First-principles data

compound & system & method & remark & initial-state contribution to the O 1s binding energy shift from the average over O atoms in the defect-free film [eV] & O 1s BE shift (initial state only, same atom, defective minus pristine) [eV] \\
\hline
InGaZnO$_4$ in the amorphous state & O atom (bonded to 1 In and 2 Ga; 1.96 Å from the defect) at an O vacancy holding two H (charge +2; as one H on metal and a hydroxyl; the missing O was bonded to 1 In and 2 Ga; nearest metals Ga at 1.9 Å, Ga at 2.1 Å, In at 2.3 Å, Zn at 2.9 Å and Zn at 3.1 Å) & r2SCAN meta-GGA & not checked against measurements; a learned potential made the glass; includes a lasting rearrangement of the glass; without the cell's charged background, about 0.2 eV higher per unit of positive charge; with the core hole its sign may differ & 0.46 & 0.04 \\